Calculations on the etch step (*N)3Si(NH2) + H2O(g) → (*N)2Si(NH2)(OH) + *NH (H2O breaking the Si-N back bond) on amorphous Si<sub>3</sub>N<sub>4</sub> with NH<sub>2</sub> and NH surface densities of 4.3 and 4.3 nm⁻² (Si center with Si-N distances of 1.73, 1.73, 1.79 and 1.79 Å before reaction, 1.79 Å bond cleaved, 1.16 nm² simulation cell) with transition-state theory on r²SCAN+rVV10 (remark: this method missed its lab check on barriers; its edge-sharing tetrahedra may be unusually reactive; one patch of a glass that a learned potential made; one site of one small amorphous model; the surface is metastable, as it has a lower form) yield a base-10 logarithm of the reaction rate in s⁻¹ per unoccupied site, starting from the gaseous reactant at 1 Torr and 250 °C of -0.3, a base-10 logarithm of the reaction rate in s⁻¹ per unoccupied site, starting from the gaseous reactant at 1 Torr and 600 °C of 0.3, a log10 of the forward rate constant (s⁻¹) at 25 °C, starting from the adsorbed reactant of -1.7, a log10 of the forward rate constant (s⁻¹) at 250 °C, starting from the adsorbed reactant of 4.2 and a log10 of the forward rate constant (s⁻¹) at 600 °C, starting from the adsorbed reactant of 7.3.